First-principles data

InSe$_2$ [C2/m]
functional: HSE06 + spin-orbit coupling
undoped Seebeck coefficient (600 K): -312 μV/K
undoped Seebeck coefficient (900 K): -197 μV/K

CuAs3O8 [C2/m]
functional: r²SCAN + spin-orbit coupling
remark: The undoped crystal's own electrons and holes change the coefficient by 10 μV/K or more up to 10²⁰ per cm³ at 300 K, up to 10²¹ at 600 K and up to 10²¹ at 900 K, and the second set's often at heavier doping and lower temperature too. Those values, of which some even have their sign reversed, hang on the gap, and on giving electrons and holes the same relaxation time. r2SCAN usually makes a gap too narrow. HSE06 gives these bands a gap of 0.96 eV; The holes are so heavy that they may hop rather than move in bands, which the calculation assumes
undoped Seebeck coefficient (third, 300 K): -119 μV/K
undoped Seebeck coefficient (third, 600 K): -74 μV/K
undoped Seebeck coefficient (third, 900 K): -68 μV/K